We ran DFT-HSE06 on NaBa4O4 (space group I4/m) and found that its theoretical band-gap energy is 0.33 eV. We ran DD-RSH-CAM, as a correction to r2SCAN on the CsLaTh₂O₆(001) surface (space group C2/m) and found that its ionisation energy (DD-RSH-CAM) is 3.25 eV and its EA (DD-RSH-CAM) is -2.13 eV. When molybdenum monoboride (MoB) (space group Pnma) is calculated with DFT-r2SCAN, the E_f is -0.48 eV/atom. Experiment gives MoB (phase not stated) a formation enthalpy of -21 kcal/mol (298 K). When LiAg₂SbS₄ (space group I4̄) is calculated with DFT-r2SCAN, the r2SCAN electronic dielectric constant is 6.50. We ran r2SCAN+rVV10 on Cu₂Pd₈GaRh₂Te₂₀Cl₃ (space group P3̄m1) and found that its E_f is -0.41 eV/atom. We ran r2SCAN+rVV10 on Ca3Mg2Se5 (space group I-4) and found that its G-modulus is 39 GPa and its Young's modulus is 95 GPa. When BaTaNiSe3 (space group Cmcm) is calculated with r2SCAN+rVV10, the maximum on-site magnetic moment is 0.53 Bohr magnetons, the spontaneous magnetization is 0.00 T, the Fermi-level spin polarization magnitude is 0.00 % and the energy gain of the FM state over the most stable alternative spin configuration is -49 meV per magnetic atom. We ran r2SCAN+rVV10 on the TlBi₂(213̄0) surface (space group P6/mmm) and found that its surface energy γ is 0.46 J/m2.